First-principles data

With r²SCAN+U, we obtain for Cs2TlMo3F12 (C2/m) a mean electron mass of 1.30 electron masses. With DFT-r2SCAN, we obtain for GdCu4Al8 (I4/mmm) a nearest neighbours (Cu–Al) of 2.55 Å, a nearest neighbours (Al–Al) of 2.66 Å and a nearest neighbours (Gd–Al) of 3.05 Å.